First-principles data

crystal	system	functional	remark	segregation energy relative to a substitutional site in bulk Cu (negative = favorable segregation) [eV]
Sb at the [001] Σ13 (320) symmetric tilt grain boundary in fcc Cu	substituting for Cu 1.3 Å from the boundary plane, one solute atom per 0.69 nm²	r2SCAN	this method missed its lab check	-0.38